DFT results

Calculations on the band of the Si-O stretch of OH bonded to Si (mixed with the bend of OH bonded to Si; motion of the slab's own bonds; the higher in wavenumber of 2 such; one mode per cell) at the reacting site before the step O-H* + O-SiCl3* → (O)2SiCl2* + HCl (earlier: SiCl4 binds at O-H and loses Cl as HCl) on amorphous SiO2 with 4.1 OH per nm² (1.5 nm² cell) with DFT (PBEsol) (remark: not checked against measurements; one small patch, and a learned potential made the glass) yield a surface-normal component of the infrared intensity per cell of 38 km/mol.